Simulation summary

[DFT (r2SCAN)] amorphous multicomponent oxide with In, Ga and Zn cations in a mole ratio of 2:1:2, O atom (bonded to 3 In at 2.12 to 2.18 Å), defect-free, melt-quenched sample 1 (remark: such values missed their lab check; a learned potential made the glass): NQCC C_Q for ¹⁷O = 5.07 MHz, asymmetry ηQ of the quadrupole coupling tensor = 0.25
[LAK on r²SCAN geometries] amorphous InGaZnO4, O atom (bonded to 2 Ga and 1 Zn; 2.49 Å from the defect) at an O vacancy (charge 0; the missing O was bonded to 2 Ga and 2 Zn; nearest metals Ga at 1.4 Å, Zn at 1.6 Å, Zn at 2.3 Å, Ga at 2.4 Å and Zn at 3.5 Å) (remark: such values missed their lab check; a learned potential made the glass): NQCC C_Q for ¹⁷O = 4.26 MHz
[LAK on r²SCAN geometries] amorphous In-Ga-O with In:Ga = 3:1, O atom (bonded to 3 In and 1 Ga at 1.99 to 2.21 Å), defect-free, melt-quenched sample 1 (remark: such values missed their lab check; a learned potential made the glass): NQCC C_Q for ¹⁷O = -1.91 MHz
[DFT (r2SCAN)] amorphous In-Ga-O with In:Ga = 1:5, O atom (bonded to 2 In and 2 Ga; 3.37 Å from the defect) at an O vacancy holding one H (charge -1; as H on metal; the missing O was bonded to 3 Ga; nearest metals Ga at 1.6 Å, In at 1.8 Å, Ga at 2.1 Å, Ga at 3.1 Å and Ga at 3.4 Å) (remark: such values missed their lab check; a learned potential made the glass; metals trap two of the electrons, and in HSE06 such forms are almost never as stable as charge +1): NQCC C_Q for ¹⁷O = 1.85 MHz, asymmetry ηQ of the quadrupole coupling tensor = 0.66